{"formula": "Ga₃InP₂Sb₂", "sg": "R3m, no. 160", "xc": "DFT (PBE)", "E_form [eV per atom]": -0.21}